| formula | space group | case | functional | remark | result | measured |
|---|---|---|---|---|---|---|
| Nb1 Sb1 | P$\bar{6}$m2 | - | r²SCAN | - | volume 21.2 Å³ per atom | - |
| Cu1 Li3 S2 | Ibam | - | r²SCAN+rVV10 | - | volume 15.8 Å³ per atom | - |
| CsYZnSe3 | Cmcm | - | the Wannier-Mott model (on r²SCAN's masses and permittivity) | - | radius of the exciton by the Wannier-Mott model 9.8 Å; binding energy of the exciton by the Wannier-Mott model 0.147 eV | - |
| A15 Nb$_3$Ge | - | - | r²SCAN | - | density 8.57 g/cm³; states at Fermi level 1.34 per eV per atom | density = 8.47 g/cm³ (β-W type, X-ray density) |
| CaSnO3 | R-3 | - | a calculation of effective masses (r²SCAN on HSE06's structure, without spin-orbit coupling) | - | mean hole mass 3.63 mₑ; density-of-states mass of the electrons 0.39 mₑ; electron mass in the lightest direction 0.37 mₑ; electron mass in the heaviest direction 0.46 mₑ; electrons' distance to the next band at their edge 3.47 eV; density-of-states mass of the holes 16.58 mₑ | - |
| Fe1 Ni1 P4 | Pc | - | r²SCAN | - | volume 13.2 Å³ per atom | - |
| Cd16 K3 | P4/nnc | wavelength: 800, thickness: 10 | r²SCAN | - | yellowness b* -2; chroma C* 4; share of sunlight that a flat surface absorbs 32 %; transmittance of daylight through a film 10 nm thick 20 %; width of the hyperbolic range of photon energy 0.00 eV; contrast of the reflectance between polarisations at 800 nm 17 points | - |
| TiB2O5 | Amm2 | - | r²SCAN+rVV10 | - | formation energy -2.71 eV per atom | - |
| ErZn2Ga2 | I4/mmm | - | r²SCAN | 4f moments left out | magnetic moment 0.00 μB per atom | - |
| Bi1 Hg1 Li6 | P4/mmm | - | r²SCAN+rVV10 | - | formation energy -0.42 eV per atom | - |
| O1 Sr1 Te1 Zn1 | R3m | - | DFT-LDA | - | magnetic moment 0.00 μB per atom | - |
| Pt1 S1 Sb1 | Pca2$_1$ | - | r²SCAN | - | volume 20.9 Å³ per atom | - |